## triclinic Ca6 Ir1 Pd3 Sr4 (P1)
PET-MAD-S 1.6 (machine-learned potential) results
ΔE$_{f}$: -0.40 eV/atom

## Rb2TeCl4I2 (I4/m)
PET-MAD-S 1.6 (machine-learned potential) results
ΔE$_{f}$: -1.34 eV/atom

## monoclinic La1 Na2 S1 Sb1 Te3 (Pm)
r2SCAN results
ΔE$_{f}$: -1.18 eV/atom

## tetragonal In1 Nb2 Rh2 Sb1 (I$\bar{4}$2d)
r2SCAN results
ΔE$_{f}$: -0.54 eV/atom

## rhombohedral B2 Ba1 Ge1 O6 (R$\bar{3}$)
MACE-MPA-0 (machine-learned potential) results
ΔE$_{f}$: -2.52 eV/atom

## cubic Al2 C1 Ti6 (Fm$\bar{3}$m)
PBEsol results
ΔE$_{f}$: -0.43 eV/atom

## cubic Ge1 Ru2 Ti1 (Fm$\bar{3}$m)
PBEsol results
ΔE$_{f}$: -0.72 eV/atom

## rhombohedral Au1 In1 Pd1 (R$\bar{3}$m)
SevenNet-0 (machine-learned potential) results
ΔE$_{f}$: -0.33 eV/atom

## orthorhombic ordered Hg$_{0.25}$Mg$_{0.75}$Te (Pmm2)
PET-OMat-S (machine-learned potential) results
ΔE$_{f}$: -0.69 eV/atom

## monoclinic ordered BaMgAuSi$_{0.5}$Ge$_{1.5}$ (C2)
OFR2 results
remark: doubtful: it includes the strain energy of another functional's geometry
ΔE$_{f}$: -0.55 eV/atom

## rhombohedral Bi1 Cs3 Cu1 Rb2 Sb1 (R3m)
WC results
remark: doubtful: it includes the strain energy of another functional's geometry
ΔE$_{f}$: -0.34 eV/atom

## orthorhombic Nb2 O6 S2 Ti1 V1 (Amm2)
AM05 results
remark: doubtful: it includes the strain energy of another functional's geometry
ΔE$_{f}$: -2.14 eV/atom

## Mo3WO12 (Cm)
vdW-DF-C09 results
remark: doubtful: it includes the strain energy of another functional's geometry
ΔE$_{f}$: -2.13 eV/atom

## orthorhombic Hg1 P2 (Pna2$_{1}$)
SevenNet-l3i5 (machine-learned potential) results
ΔE$_{f}$: 0.00 eV/atom

## cubic Al1 Se8 V4 (F$\bar{4}$3m)
PBEsol results
ΔE$_{f}$: -0.79 eV/atom

## trigonal Ni1 Ti1 (P31m)
PBEsol results
ΔE$_{f}$: -0.39 eV/atom
lab value: Ni1 Ti1 (phase not stated): formation enthalpy = -67 kJ/mol (298 K)

## orthorhombic In2 Te1 (Cmcm)
SCAN+rVV10 results
remark: doubtful: it includes the strain energy of another functional's geometry
ΔE$_{f}$: -0.21 eV/atom
lab value: In2 Te1 (phase not stated): formation enthalpy = -19 kcal/mol (298 K)

## triclinic S2 Se1 Sn3 Te1 (P$\bar{1}$)
PET-OMat-S (machine-learned potential) results
ΔE$_{f}$: -0.33 eV/atom

## orthorhombic In1 Ti5 (Amm2)
SevenNet-l3i5 (machine-learned potential) results
ΔE$_{f}$: -0.10 eV/atom

## tetragonal Ir2 Nb1 Rh1 (P4/mmm)
MACE-MPA-0 (machine-learned potential) results
ΔE$_{f}$: -0.57 eV/atom

## tetragonal Cs3 O4 Tc1 (I$\bar{4}$2m)
MACE-MPA-0 (machine-learned potential) results
ΔE$_{f}$: -1.64 eV/atom

## monoclinic Au1 Cl2 K1 (C2/m)
r2SCAN results
ΔE$_{f}$: -1.25 eV/atom

## Hf4SnSe9Te (Cm)
rVV10 results
ΔE$_{f}$: -1.01 eV/atom

## Rb2PdBrCl2I (Amm2)
r2SCAN results
ΔE$_{f}$: -1.49 eV/atom